compound & space group & functional & remark & enthalpy of mixing ΔH$_{mix}$ from the Pm end members Tl$_{2}$Ga$_{2}$S$_{3}$Te and Tl$_{2}$Ga$_{2}$S$_{3}$Se [meV atom⁻¹] \\
\hline
Tl$_{4}$Ga$_{4}$S$_{6}$TeSe & Cm & optB88-vdW & doubtful: it includes the strain energy of another functional's geometry & 3.022 \\